V_Ga close to the coherent Al0.5Ga0.5N/GaN(0001) heterointerface, Al0.5Ga0.5N strained to GaN, 3.5 Å into Al0.5Ga0.5N from interface 2, N-face GaN (000-1) / Al0.5Ga0.5N, 4-fold N coordination
functional: hybrid DFT (HSE06)
remark: one site in one model; this method missed its lab check
transition level above valence band of Al0.5Ga0.5N (-1/-2): 2.07 eV
transition level below conduction band of Al0.5Ga0.5N (-1/-2): 2.07 eV
transition level above valence band of GaN (-2/-3): 2.02 eV
transition level below conduction band of GaN (-2/-3): 1.19 eV
transition level above valence band of Al0.5Ga0.5N (-2/-3): 2.43 eV
transition level below conduction band of Al0.5Ga0.5N (-2/-3): 1.71 eV